Q: What does r²SCAN give for FeRuRhSn in F-43m?
A: The net magnetic moment is 1.17 μB per atom.

Task: estimate the r²SCAN result for ScV2Ge in P4mm.
Answer: net magnetic moment 0.21 μB per atom